{"compound": "CsW3Cl9", "space_group": "P-3", "system": "-1.6% (0001) biaxial strain", "method": "r2SCAN", "lattice constant a [Å]": 9.498, "lattice constant c [Å]": 8.976, "density [g/cm³]": 4.752, "mean distance to the nearest neighbour [Å]": 2.516, "shortest distance from Cs to its first shell of neighbours [Å]": 3.511, "longest distance from Cs to its first shell of neighbours [Å]": 3.523}